HSE06 on r²SCAN geometries run on amorphous InGaZnO4 (cooled at 3 K/ps), O atom (bonded to 3 In; to 3 In and 1 Ga without the defect; 2.63 Å from the defect) at an O vacancy (charge +2; the missing O was bonded to 1 In, 1 Ga and 1 Zn; nearest metals Zn at 2.2 Å, Ga at 2.5 Å, In at 2.7 Å, Ga at 3.2 Å and In at 3.4 Å) (remark: such values missed their lab check; a learned potential made the glass) finished: quadrupole coupling C_Q of ¹⁷O = 4.44 MHz
r²SCAN run on amorphous phase of In-Ga-Zn-O with 1:2:1 cation stoichiometry, O atom (bonded to 1 In, 1 Ga and 1 Zn; 2.99 Å from the defect) at interstitial H (charge +1; as a hydroxyl; nearest metals Ga at 2.4 Å, Ga at 2.4 Å, Ga at 2.7 Å, Ga at 2.8 Å and Ga at 3.2 Å) (remark: such values missed their lab check; a learned potential made the glass; includes a lasting rearrangement of the glass) finished: quadrupole coupling C_Q of ¹⁷O = 5.67 MHz, field-gradient asymmetry η = 0.19